Computed values

When TaFe3 (Pm-3m) is calculated with DFT-LDA, the magnetic moment is 0.64 μB/atom.
We ran HSE06+D3 on C10H4F2O2S (Pnma) and found that its calculated band gap E_g is 4.52 eV.